crystal; system; theory; remark; relative energy at s = 0.28 Å [meV per 10-atom cell]; relative energy at s = 0.63 Å [meV per 10-atom cell]; relative energy at s = 0.92 Å [meV per 10-atom cell]; relative energy at s = 1.3 Å [meV per 10-atom cell]; relative energy at s = 1.68 Å [meV per 10-atom cell]
CuInP2S6-type CuScP2Se6 monolayer; uniform polarization reversal at fixed lattice, starting with the dipole pointing up, s is the path length over all atoms; r2SCAN+rVV10; not checked against measurements; 13.8; 36.7; 17.6; -28.7; -36.3